Calculated properties

Q: What does DFT-r2SCAN give for AuAgBa2 in Pmc2_1, orthorhombic?
A: The interband contribution to ε2 at 3 eV is 5.4 and the interband contribution to ε2 at 5 eV is 4.2.

Q: What does DFT-r2SCAN give for TiCd in P4/nmm?
A: The interband contribution to ε2 at 3 eV is 20 and the interband contribution to ε2 at 5 eV is 5.1.

Q: What does DFT-r2SCAN give for CuPdBa2P2 in P-6m2, hexagonal?
A: The interband contribution to ε2 at 0.5 eV is 8.5, the interband contribution to ε2 at 0.75 eV is 5.0, the interband contribution to ε2 at 1 eV is 14, the interband contribution to ε2 at 1.25 eV is 6.8, the interband contribution to ε2 at 1.5 eV is 4.7 and the interband contribution to ε2 at 2 eV is 6.9.

Task: estimate the DFT-r2SCAN result for ZnAg5Ba6 in Cmmm, orthorhombic.
Answer: interband contribution to ε2 at 3 eV 7.8 and interband contribution to ε2 at 5 eV 4.3

Task: estimate the DFT-r2SCAN result for Fe3Mn3Ge2 in P-6m2, hexagonal.
Answer: interband contribution to ε2 at 3 eV 14 and interband contribution to ε2 at 5 eV 9.0

Q: What does DFT-r2SCAN give for Zn3CaSi2 in C2/m, monoclinic?
A: The interband contribution to ε2 at 3 eV is 25 and the interband contribution to ε2 at 5 eV is 7.2.

Q: What does DFT-r2SCAN give for Pd7ScSi2 in I4/mmm, tetragonal?
A: The interband contribution to ε2 at 3 eV is 13 and the interband contribution to ε2 at 5 eV is 7.2.

Task: estimate the r2SCAN+rVV10 result for ordered TiSe0.5S1.5 in Pm, monoclinic.
Answer: interband contribution to ε2 at 3 eV 5.2 and interband contribution to ε2 at 5 eV 9.6

Q: What does DFT-r2SCAN give for tau-Ni21Sc2B6?
A: The interband contribution to ε2 at 0.5 eV is 94, the interband contribution to ε2 at 0.75 eV is 80, the interband contribution to ε2 at 1 eV is 55, the interband contribution to ε2 at 1.25 eV is 29, the interband contribution to ε2 at 1.5 eV is 24 and the interband contribution to ε2 at 2 eV is 18.

Task: estimate the DFT-r2SCAN result for Co2EuAs2 in I4/mmm, tetragonal.
Answer: interband contribution to ε2 at 0.5 eV 37, interband contribution to ε2 at 0.75 eV 43, interband contribution to ε2 at 1 eV 30, interband contribution to ε2 at 1.25 eV 20, interband contribution to ε2 at 1.5 eV 18 and interband contribution to ε2 at 2 eV 14

Task: estimate the DFT-r2SCAN result for Hf3Zr4P8 in C2/m.
Answer: interband contribution to ε2 at 0.5 eV 19, interband contribution to ε2 at 0.75 eV 14, interband contribution to ε2 at 1 eV 10, interband contribution to ε2 at 1.25 eV 11, interband contribution to ε2 at 1.5 eV 12 and interband contribution to ε2 at 2 eV 12

Q: What does DFT-r2SCAN give for Cu5Pt6Sc in P2/m, monoclinic?
A: The interband contribution to ε2 at 3 eV is 15 and the interband contribution to ε2 at 5 eV is 7.0.

Task: estimate the DFT-r2SCAN result for W4Sc2Si5 in Ibam, orthorhombic.
Answer: interband contribution to ε2 at 3 eV 18 and interband contribution to ε2 at 5 eV 12

Q: What does DFT-r2SCAN give for Ca2LaZn in I4/mmm?
A: The interband contribution to ε2 at 0.5 eV is 75, the interband contribution to ε2 at 0.75 eV is 54, the interband contribution to ε2 at 1 eV is 33, the interband contribution to ε2 at 1.25 eV is 20, the interband contribution to ε2 at 1.5 eV is 20 and the interband contribution to ε2 at 2 eV is 11.

Q: What does DFT-r2SCAN give for Al3Tb2Si2 in C2/m, monoclinic?
A: The interband contribution to ε2 at 3 eV is 21 and the interband contribution to ε2 at 5 eV is 8.8.

Task: estimate the DFT-r2SCAN result for FeScB4 in Pbam, orthorhombic.
Answer: interband contribution to ε2 at 3 eV 15 and interband contribution to ε2 at 5 eV 11

Task: estimate the DFT-r2SCAN result for Zn9Ni2Zr3 in Immm, orthorhombic.
Answer: interband contribution to ε2 at 3 eV 10 and interband contribution to ε2 at 5 eV 12

Task: estimate the DFT-r2SCAN result for Pd6LaCa in P-6m2, hexagonal.
Answer: interband contribution to ε2 at 3 eV 14 and interband contribution to ε2 at 5 eV 7.9

Task: estimate the DFT-r2SCAN result for CuIrY in Imma, orthorhombic.
Answer: interband contribution to ε2 at 3 eV 14 and interband contribution to ε2 at 5 eV 7.3

Q: What does r2SCAN+rVV10 give for ordered Y3PtTe1.5S0.5 in C2/m, monoclinic?
A: The interband contribution to ε2 at 0.5 eV is 49, the interband contribution to ε2 at 0.75 eV is 29, the interband contribution to ε2 at 1 eV is 19, the interband contribution to ε2 at 1.25 eV is 9.7, the interband contribution to ε2 at 1.5 eV is 4.5 and the interband contribution to ε2 at 2 eV is 4.5.

Q: What does DFT-r2SCAN give for YNbRu2 in Fm-3m?
A: The interband contribution to ε2 at 3 eV is 20 and the interband contribution to ε2 at 5 eV is 9.6.

Task: estimate the DFT-r2SCAN result for Zn2Au2Ba in I4/mmm, tetragonal.
Answer: interband contribution to ε2 at 3 eV 5.9 and interband contribution to ε2 at 5 eV 4.9

Task: estimate the DFT-r2SCAN result for Ag8Pd in I4/mmm, tetragonal.
Answer: interband contribution to ε2 at 0.5 eV 135, interband contribution to ε2 at 0.75 eV 29, interband contribution to ε2 at 1 eV 10, interband contribution to ε2 at 1.25 eV 5.0, interband contribution to ε2 at 1.5 eV 3.0 and interband contribution to ε2 at 2 eV 4.6

Q: What does DFT-r2SCAN give for CuAu7Al2 in I4/mmm?
A: The interband contribution to ε2 at 0.5 eV is 120, the interband contribution to ε2 at 0.75 eV is 58, the interband contribution to ε2 at 1 eV is 44, the interband contribution to ε2 at 1.25 eV is 19, the interband contribution to ε2 at 1.5 eV is 11 and the interband contribution to ε2 at 2 eV is 6.5.

Task: estimate the DFT-r2SCAN result for Au2Ni3Ba in P6/mmm, hexagonal.
Answer: interband contribution to ε2 at 0.5 eV 40, interband contribution to ε2 at 0.75 eV 35, interband contribution to ε2 at 1 eV 29, interband contribution to ε2 at 1.25 eV 27, interband contribution to ε2 at 1.5 eV 23 and interband contribution to ε2 at 2 eV 18

Q: What does DFT-r2SCAN give for In3AuPd4Ba2 in P-4m2, tetragonal?
A: The interband contribution to ε2 at 0.5 eV is 55, the interband contribution to ε2 at 0.75 eV is 49, the interband contribution to ε2 at 1 eV is 32, the interband contribution to ε2 at 1.25 eV is 24, the interband contribution to ε2 at 1.5 eV is 16 and the interband contribution to ε2 at 2 eV is 10.

Task: estimate the r2SCAN+rVV10 result for Zn2LaSr2As4 in C2/m, monoclinic.
Answer: interband contribution to ε2 at 0.5 eV 0.01, interband contribution to ε2 at 0.75 eV 0.11, interband contribution to ε2 at 1 eV 0.49, interband contribution to ε2 at 1.25 eV 1.2, interband contribution to ε2 at 1.5 eV 2.7 and interband contribution to ε2 at 2 eV 3.9

Task: estimate the DFT-r2SCAN result for W3PaRb2O12 in R-3m, rhombohedral.
Answer: interband contribution to ε2 at 3 eV 0.23 and interband contribution to ε2 at 5 eV 4.5

Task: estimate the r2SCAN+rVV10 result for Bi2In6Ir in Amm2, orthorhombic.
Answer: interband contribution to ε2 at 0.5 eV 82, interband contribution to ε2 at 0.75 eV 56, interband contribution to ε2 at 1 eV 54, interband contribution to ε2 at 1.25 eV 50, interband contribution to ε2 at 1.5 eV 46 and interband contribution to ε2 at 2 eV 31

Q: What does r2SCAN+rVV10 give for RhPtTe6 in R-3, rhombohedral?
A: The interband contribution to ε2 at 0.5 eV is 50, the interband contribution to ε2 at 0.75 eV is 39, the interband contribution to ε2 at 1 eV is 44, the interband contribution to ε2 at 1.25 eV is 39, the interband contribution to ε2 at 1.5 eV is 34 and the interband contribution to ε2 at 2 eV is 30.

Task: estimate the DFT-r2SCAN result for SnPtNiSc in F-43m, cubic.
Answer: interband contribution to ε2 at 0.5 eV 54, interband contribution to ε2 at 0.75 eV 32, interband contribution to ε2 at 1 eV 20, interband contribution to ε2 at 1.25 eV 21, interband contribution to ε2 at 1.5 eV 17 and interband contribution to ε2 at 2 eV 15

Task: estimate the DFT-r2SCAN result for AgMnSc2 in P4/mmm, tetragonal.
Answer: interband contribution to ε2 at 3 eV 8.5 and interband contribution to ε2 at 5 eV 5.7